{"compound": "diamond cubic Si", "system": "Fe–Al defect pair (Fe_i–Al_Si), charge +1, spin 2, about Cs symmetry, nucleus: Si with 4 Si at 2.36 to 2.40 Å and 1 Fe at 2.90 Å, 2.9 Å from the atom with the most spin, mean of 2 alike", "method": "PBEsol on HSE06 geometries", "remark": "the isotropic part lacks core polarization", "isotropic HFCC of ²⁹Si [MHz]": -5.47, "²⁹Si anisotropic hyperfine parameter b (with A∥ = a + 2b) [MHz]": -0.51}